Calculated properties

Calculations on V4W5 in C2/m with r²SCAN yield a volume of 15 Å³ per atom.